Simulation summary

DFT-r2SCAN gives HgZnS2 in Pna21 a harmonic mean of the directional hole effective masses of 0.310 m0.
DFT-PBEsol gives InAlB₂N₄ in Pm a harmonic mean of the directional hole effective masses of 0.666 m0, a G_VRH of 125.8 GPa, an E_VRH of 320.6 GPa, a Poisson's ratio (Hill) of 0.274 and a polycrystalline longitudinal sound velocity of 8.928 km s⁻¹.
DFT-HSE06 gives Zn₂Hg₃STe₄ in Cm a harmonic mean of the directional hole effective masses of 0.138 m0.
vdW-DF2 gives Ba₃MgO₄ in Pm3̄m a harmonic mean of the directional hole effective masses of 0.980 m0, a G_VRH of 42.30 GPa, an E_VRH of 105.8 GPa, a highest phonon frequency at q = 0 for the cell used in the calculation of 298.5 cm⁻¹, a Poisson's ratio (Hill) of 0.251 and a polycrystalline longitudinal sound velocity of 5.056 km s⁻¹.